At the optB88-vdW level, InBPSb in R3m shows a directional harmonic mean hole mass ⟨1/mh*⟩⁻¹ of 0.124 m0, a GH of 42.58 GPa, a Hill Young's modulus EH of 105.6 GPa, a single-crystal elastic constant C11 of 127.2 GPa and a single-crystal elastic constant C12 of 35.37 GPa.
According to DFT (PBEsol), YInN2 in Pm (remark: doubtful) has a directional harmonic mean hole mass ⟨1/mh*⟩⁻¹ of 0.576 m0.
At the DFT-LDA level, hexagonal cesium magnesium trichloride (+1.5% uniaxial strain along [0001], other dimensions held) shows a directional harmonic mean hole mass ⟨1/mh*⟩⁻¹ of 1.558 m0, a strain-induced change in total energy of 1.070 meV/atom and a uniaxial stress (tension positive) of 0.872 GPa.
At the DFT-LDA level, MgCdO₂ in P4/nmm shows a directional harmonic mean hole mass ⟨1/mh*⟩⁻¹ of 0.699 m0.
According to GFN1-xTB (tight binding), 33R-SiC in R3m (-2% uniaxial strain along [1-100]) has a directional harmonic mean hole mass ⟨1/mh*⟩⁻¹ of 1.037 m0. Experimentally, unstrained SiC (α, P63mc) has a hole mass of 1 m_e (weighted average).
At the DFT (PBE) level, Ta₃SbO₁₀ in Pm (+1.5% uniaxial strain along [010]) (remark: doubtful) shows a directional harmonic mean hole mass ⟨1/mh*⟩⁻¹ of 2.261 m0.
According to optB88-vdW+U, Ta₃VO₁₀ in Pm (at 10 GPa) has a directional harmonic mean hole mass ⟨1/mh*⟩⁻¹ of 2.554 m0.
At the DFT-LDA level, ScTlMo2O8 in P-3m1 (remark: doubtful) shows a directional harmonic mean hole mass ⟨1/mh*⟩⁻¹ of 1.179 m0.
According to DFT-LDA, ZrTi₂O₆ in C2 (+1.5% biaxial strain in the (100) plane, other dimensions held) (remark: doubtful) has a directional harmonic mean hole mass ⟨1/mh*⟩⁻¹ of 1.713 m0.
According to DFT (PBE), YAl₅N₆ in P3m1 (+4.5% biaxial strain in the (11-20) plane) (remark: doubtful) has a directional harmonic mean hole mass ⟨1/mh*⟩⁻¹ of 0.813 m0.
According to DFT (PBEsol), Na₆S₅O in P31m (+1.2% biaxial strain in the (0001) plane) (remark: doubtful) has a directional harmonic mean hole mass ⟨1/mh*⟩⁻¹ of 2.713 m0.
According to DFT (PBEsol), a two-dimensional crystal of HgVSe₂S (on the lattice of HgPSe2S) (remark: doubtful) has a directional harmonic mean hole mass ⟨1/mh*⟩⁻¹ of 4.705 m0.
According to DFT (PBEsol), Y₂GaAlP₄ in Cm has a directional harmonic mean hole mass ⟨1/mh*⟩⁻¹ of 1.247 m0.
According to DFT (PBEsol), thallium lead iodide (TlPbI₃) in Cmcm (+1.5% shear strain between [001] and [100]) has a directional harmonic mean hole mass ⟨1/mh*⟩⁻¹ of 0.815 m0.
At the DFT-LDA level, BST50 (BaSrTi₂O₆) in P4/mmm (remark: doubtful) shows a directional harmonic mean hole mass ⟨1/mh*⟩⁻¹ of 1.111 m0.
According to DFT (PBE), Li2HgSiTe4 in I-42m (remark: doubtful) has a directional harmonic mean hole mass ⟨1/mh*⟩⁻¹ of 1.131 m0.
At the revTPSS level, CaSnTi₂O₆ in P4/mmm shows a directional harmonic mean hole mass ⟨1/mh*⟩⁻¹ of 0.790 m0.
According to DFT (PBE), Sn₂GeSiO₈ in P3m1 has a directional harmonic mean hole mass ⟨1/mh*⟩⁻¹ of 2.325 m0.
At the r2SCAN meta-GGA level, Sr2ZrTiO6 in Pmm2 (at 4 GPa) (remark: doubtful) shows a directional harmonic mean hole mass ⟨1/mh*⟩⁻¹ of 1.328 m0.
According to LAK, Sr₂ScNbO₆ in I4/m (+3% uniaxial strain along [100]) (remark: doubtful) has a directional harmonic mean hole mass ⟨1/mh*⟩⁻¹ of 2.013 m0.
According to DFT (PBE), Rh2O3 in R-3c (+0.5% biaxial strain in the (10-10) plane) has a directional harmonic mean hole mass ⟨1/mh*⟩⁻¹ of 2.308 m0, a strain-induced change in total energy of 0.515 meV/atom and an average in-plane normal stress (+ tensile, − compressive) of 1.514 GPa.
At the mBJ level, Li2TaNbO6 in Fm-3m (at 2.5 GPa) (remark: doubtful) shows a directional harmonic mean hole mass ⟨1/mh*⟩⁻¹ of 1.892 m0.
At the DFT (PBE) level, K₄TeO₅ in P1̄ (remark: doubtful) shows a directional harmonic mean hole mass ⟨1/mh*⟩⁻¹ of 4.722 m0.
At the DFT (PBEsol) level, Cd3Zn2S3Se2 in Cm (+2.25% shear strain between [001] and [010]) shows a directional harmonic mean hole mass ⟨1/mh*⟩⁻¹ of 0.254 m0, a strain-induced change in total energy of 0.658 meV/atom and a shearing stress (τ) of 0.407 GPa.